{"compound": "orthorhombic BiGa2Te3", "space_group": "Immm, orthorhombic", "method": "r2SCAN+rVV10", "formation energy [eV per atom]": -0.18}